DFT results

Calculations on a surface Zr atom (bonded to 6 O, and to Cl of the adsorbate; 1.7 Å below the adsorbate-free surface's top heavy atom) beside reacted Cl2 (split into Cl (on Zr) and ClHO (with OH from the slab, on Zr)) on hydroxylated monoclinic ZrO2(-111), with 4.5 bridging OH per nm² (coverage 0.75 per nm²) with r2SCAN ΔSCF on r2SCAN+rVV10 geometries (remark: its lab check passed, but had no case like this; other products may be lower; less sure for a transition metal in a compound) yield a ΔEB(Zr 3d5/2) relative to the substrate line of 0.05 eV, an initial-state component of the Zr 3d5/2 binding energy shift with respect to the substrate line of 0.03 eV and a core-hole screening contribution to the Zr 3d5/2 BE shift relative to the substrate signal of 0.02 eV.